Calculated properties

r2SCAN meta-GGA predicts that Cu2MnGeTe2S2 (space group Fmm2) has a volume of 23 Å³/atom.

r2SCAN + SOC gives AgBiF4 (space group P4/mmm) a r2SCAN gap with the coupling of 1.92 eV.